First-principles data

SCAN predicts that zinc-blende InSb in F-43m (+3.6% uniaxial strain along [110], other dimensions held) has an energy relative to the unstrained cell of 8.978 meV/atom and a uniaxial stress, positive in tension of 2.436 GPa.

DFT (r2SCAN) gives tetragonal Zn2GaPN4 in I-4 ((001) in-plane biaxial strain of +2%) an energy relative to the unstrained cell of 6.500 meV/atom and a mean in-plane stress, positive in tension of 4.806 GPa.